Crystal; Space group; System; Method; Remark; Result
clean W(110); -; "C atom (bonded to 3 H and Si; one of 3 alike) of intact adsorbed trimethyl(pyrrolidino)silane, coverage 0.88 per nm²"; PBEsol ΔSCF on r²SCAN+rVV10 geometries; its lab check passed, but had no case like this; core-level C 1s binding energy (from the Fermi level, calibrated to one measured line) 284.22 eV
amorphous oxide with a metal composition of In:Ga:Zn = 5:1:6; -; "In atom (bonded to 6 O; 3.80 Å from the defect) at an O vacancy with one H 2.4 Å away (charge -1; as H on metal; the missing O was bonded to 1 In and 2 Zn; the metals nearest to the vacant site are Zn at 1.5 Å, Zn at 1.6 Å, In at 2.4 Å, Zn at 2.8 Å and Zn at 2.9 Å)"; HSE06 on r²SCAN geometries; "such values missed their lab check, which had only other elements; a learned potential made the glass; it may ionize in a larger cell; metals trap two of the electrons, and in HSE06 such forms are almost never as stable as charge +1"; quadrupole coupling C_Q of ¹¹⁵In 138 MHz
GeCl4 + HBr → GeBrCl3 + HCl (gas-phase protonolysis); -; -; transition-state theory with Eckart tunneling on ωB97M-V//ωB97X-D3(BJ); this method missed its lab check on rates; "log10 of the rate constant in cm³ molecule⁻¹ s⁻¹ (100 °C, high-pressure limit) -32.4; log10 of the rate constant in cm³ molecule⁻¹ s⁻¹ (200 °C, high-pressure limit) -28.3; log10 of the rate constant in cm³ molecule⁻¹ s⁻¹ (300 °C, high-pressure limit) -25.5; log10 of the rate constant in cm³ molecule⁻¹ s⁻¹ (400 °C, high-pressure limit) -23.5"
wurtzite AlN; P63mc, hexagonal; Y_Al–H_i pair, charge 0, spin 1/2, about Cs symmetry, nucleus: N with 4 Al at 1.89 to 1.93 Å and 1 H at 2.04 Å, 2.04 Å from the atom with the most spin, mean of 2 alike; r²SCAN on HSE06 geometries; this charge is never the stable one; "quadrupole coupling eQVzz/h of ¹⁴N 0.32 MHz; net spin on the atom (in its Voronoi cell) 0.089 electrons"
Ni(iPr-dad)2 adsorbed on Ni/Si-terminated NiSi(111) precovered with 2.6 H per nm²; -; 1.54 nm² cell, iPr-dad: 1,4-diisopropyl-1,4-diazabutadiene; rev-vdW-DF2; "this method missed its lab check on clean surfaces; it binds differently on the clean surface"; change in adsorption energy from the clean surface (positive if weaker) 0.53 eV
o-HfO2; Pca21, orthorhombic; point defect N_O, on the O site with 3 Hf neighbours at a mean 2.10 Å, net spin 1 μB at charge 0 and 0 μB at charge -1, in a metastable form at charge -1; DFT-HSE06; such energies were too low in their lab check; "vertical emission energy if radiative (electron capture at charge 0) 2.54 eV; vertical photoionization energy (electron release from charge -1) 4.96 eV; vertical emission energy if radiative (hole capture at charge -1) 1.13 eV; vertical photoionization energy (hole release from charge 0) 3.55 eV"
bare Ta(110); -; ordered monolayer of the amine C4H11N (R-NH2 → RNH2*, R = butyl), 5.21 molecules per nm², 2 per cell; rev-vdW-DF2; "this kind of calculation missed its lab check; such tilts were far too large"; mean tilt of the tails from the surface normal 22 degrees
a Si vacancy near the interface of SiO2 on 4H-SiC(11-20); -; 3.8 Å into the 4H-SiC from interface 1, at a site bonded to 4 C; DFT-HSE06; "one site in one model; this method missed its lab check"; "vertical level above valence band of 4H-SiC (charge -2 to -3) 3.23 eV; relaxation energy after the vertical transition (charge -2 to -3) 0.35 eV; vertical level above valence band of 4H-SiC (charge -3 to -2) 2.53 eV; relaxation energy after the vertical transition (charge -3 to -2) 0.35 eV; mass-weighted displacement ΔQ between the charge states (-2/-3) 0.9 amu^½ Å"
amorphous Si42C10O64 cell representing H-free SiOC with 9 at.% C; -; reaction Si-O + HBr → Si-Br + H-O of one molecule with one Si-O bond, at one 1.67 Å bond picked for a low product, with the attacked Si bonded to 4 O, and the leaving O to 2 Si at an angle of 133° to the bond, at the transition state; r²SCAN+rVV10; the glass is a bond-switching model; "Bader charge of the attacked Si 3.18 e; Bader charge of the leaving O -1.53 e; Bader charge of the molecule's Br -0.57 e; Bader charge of the transferred H 0.54 e"
an O vacancy with added H near the interface of amorphous Hf0.5Zr0.5O2 on amorphous SiO2; -; 0.3 Å into the amorphous Hf0.5Zr0.5O2 from interface 1; DFT-r2SCAN; "one site in one model; a lower structure may be missing; not checked against measurements"; binding energy (positive if bound) relative to interstitial H 4.0 Å into the amorphous SiO2 (Fermi level at mid-gap of amorphous Hf0.5Zr0.5O2) 1.33 eV
second intermediate in the aqueous cleavage of the Si-C bond of SiF3-CH2Cl (a cluster model of a low-k film, as made or after a plasma) by F⁻; -; "3 further explicit waters, etchant at 1 mol/L, associative path; at this point: adduct"; ωB97M-V/SMD//B3LYP-D4; -; "Si-C Wiberg bond order (bond to the leaving group) 0.66; intrinsic atomic orbital charge on the central Si 1.90 e; intrinsic atomic orbital charge on the leaving C -0.68 e; Si-O Wiberg bond order (new bond) 0.37"
an As vacancy near the interface of Al2O3 on As-terminated GaAs(001); -; 3.6 Å into the GaAs from interface 1, the upper As-terminated (001) face of GaAs against Al2O3, at a site bonded to 4 Ga, Fermi level at the VBM of GaAs, against grey As; HISS; "one site in one model; not checked against measurements"; "formation energy (charge +3) 2.46 eV; formation energy (charge +2) 2.90 eV"
dissociation of adsorbed AlH3(N(CH3)3) into adsorbed AlH3 and adsorbed N(CH3)3 on Rh(111) with 11.9 Al nm⁻² preadsorbed; -; 1.01 nm² cell; optB88-vdW//rev-vdW-DF2; "the same calculation in rev-vdW-DF2 missed its lab check on clean surfaces' barriers; the barrier may be too high, as the path starts above the reactants' lowest state; the saddle has no imaginary mode on a rigid slab; the surface itself rearranges; the layer rearranges into a higher form than its reference, and a lower one may exist; the search may have missed a lower arrangement of the layer; the clean surface was searched harder than the layer; the saddle is mainly another motion than the bond's breaking; further bonds break past the saddle"; energy of the transition state less that on the clean surface, both relative to the gas 1.25 eV
iron interstitial in amorphous HfO2; -; charge +2, mean over cells; DFT-r2SCAN; "not checked against measurements; a learned potential made the glass; a lower path may be missing"; barrier to migrate 10 Å from its lowest site 2.69 eV
Nb2N; P-31m, trigonal; Li diffusion via vacancies, on Nb's site, paired with a vacancy of Nb, rich limits set by the pure elements or spontaneous vacancies, ignoring other compounds; DFT-r2SCAN; "this method missed its lab check; diffusion in real samples may be far faster"; "activation energy of diffusion with equilibrium vacancies (Nb-rich) 5.78 eV; activation energy of diffusion with equilibrium vacancies (N-rich) 4.20 eV"
amorphous oxide with a metal composition of In:Ga:Zn = 3:2:1; -; "Ga atom (bonded to 5 O; 3.75 Å from the defect) at interstitial H (charge -1; as H on metal; nearest metals Ga at 1.5 Å, In at 2.3 Å, Ga at 3.4 Å, Ga at 3.7 Å and Zn at 3.8 Å)"; DFT-r2SCAN; "such values missed their lab check; a learned potential made the glass; usually not the lowest form at this charge; includes a lasting rearrangement of the glass"; "quadrupole coupling C_Q of ⁷¹Ga 13.4 MHz; field-gradient asymmetry η 0.82"
Al3GaP4; P-43m, cubic; point defect Si_Ga, an ordered alloy, in the growth that favours it most, with chemical potentials relative to the elements of -0.25 eV for Si and -0.94 eV for Ga; r²SCAN with HSE06 band edges + a hydrogenic model with r²SCAN's band mass; not checked against measurements; formation energy with Fermi level at valence band top (charge 0) 0.98 eV
amorphous In-Ga-Zn oxide (In:Ga:Zn = 2:1:2); -; "Zn atom (bonded to 4 O; 3.79 Å from the defect) at two interstitial H from a split H2 (charge 0; as one H on metal and a hydroxyl; the metals nearest to either H are In at 1.9 Å, Zn at 2.4 Å, Zn at 2.4 Å, Zn at 2.5 Å and Zn at 2.5 Å)"; DFT-r2SCAN; "such values missed their lab check; a learned potential made the glass; the sign means little, as η is near 1"; "quadrupole coupling C_Q of ⁶⁷Zn -9.6 MHz; field-gradient asymmetry η 0.99"
a-InGaO (In:Ga = 1:2); -; "O atom (bonded to 1 In and 2 Ga; 3.61 Å from the defect) at interstitial H (charge +1; as a hydroxyl; nearest metals Ga at 2.3 Å, Ga at 2.4 Å, In at 2.8 Å, Ga at 3.0 Å and Ga at 3.0 Å)"; DFT-r2SCAN; "such values missed their lab check; a learned potential made the glass"; "quadrupole coupling C_Q of ¹⁷O 5.75 MHz; field-gradient asymmetry η 0.28"
HCOO adsorbed on Mo(110) precovered with 3.6 PF3 per nm²; -; 1.12 nm² cell; rev-vdW-DF2; this method missed its lab check on clean surfaces; "formation energy (against H2O(g), CH4(g) and H2(g)) -0.28 eV; change in adsorption energy from the clean surface (positive if weaker) -0.12 eV"
oxidation of SiF3-H at the Si-H bond by aqueous H2O2 in the presence of NH3; -; 3 further explicit waters, etchant at 1 mol/L, its parts already together, multistep oxidation; DLPNO-CCSD(T)/CBS//B3LYP-D4 plus ωB97M-V/SMD solvation; this method missed its lab check; "Gibbs energy barrier at 25 °C (largest rise from the reactants or any minimum reached first, even off the path) 78.9 kJ/mol; log10 of the Eyring rate per bond in s⁻¹ (25 °C, 1 mol/L of preassociated etchant) -1.0"
InGaZnO4; P2/m; Li on Zn's site next to Sn on Ga's site, with its cations ordered, net spin 1 μB at charge +1 and 0 μB at charge 0; DD-r²SCAN; -; "mass-weighted displacement ΔQ between the charge states (+1/0) 3.08 amu^½ Å; largest displacement of an atom between the charge states (+1/0) 0.18 Å"
WF6 adsorbed on GaN(10-10), with one OH on each top Ga and one H on each top N; -; coverage 1.01 per nm², intact; r²SCAN+rVV10; "at best metastable, as a reacted form is lower in r2SCAN+rVV10; a bond of the surface opens"; "shortest bond from adsorbate W to surface O 1.82 Å; shortest hydrogen bond (O-H···F, from the surface's H to the acceptor) 1.41 Å; largest change in W-F bond length on adsorption 0.160 Å"
Pca2₁ Hf0.25Zr0.75O2 with 6.25% Si on the cation sites; -; stress-free, one quasi-random Zr23Hf7Si2O64 cell, uniform polarization reversal with the polar and spacer layers swapping roles; r²SCAN+rVV10; a more distorted form of the stress-free polar phase is lower; "volume per cation site (at the transition state) 33.62 Å³; calculated band gap (at the transition state) 4.63 eV"